| compound | case | functional | remark | QCC C_Q for In-115 [MHz] | asymmetry parameter of the nuclear quadrupole interaction |
|---|---|---|---|---|---|
| amorphous InGaZnO₄ cooled from the melt at 3 K/ps | In atom (with a share of the trapped electrons; neighbours O at 2.10, 2.19, 2.22 and 2.27 Å; nearest metal Ga at 2.71 Å; 1.64 Å from the defect) at an O vacancy holding one H (charge -1; as H on metal; the missing O was bonded to 1 In and 2 Ga; nearest metals Ga at 1.6 Å, In at 1.6 Å, Ga at 2.2 Å, In at 3.1 Å and Ga at 3.6 Å) | HSE06 on r2SCAN geometries | such values missed their lab check, which had only other elements; a learned potential made the glass; metals trap two of the electrons, and in HSE06 such forms are almost never as stable as charge +1 | -152 | 0.69 |